DFT results

BaSrTi2O6 (Fm-3m)
functional: HSE03
remark: doubtful: it includes the strain energy of another functional's geometry
ΔE<sub>mix</sub> vs. Pm-3m SrTiO<sub>3</sub> and Pm-3m BaTiO<sub>3</sub>: 6.276 meV/atom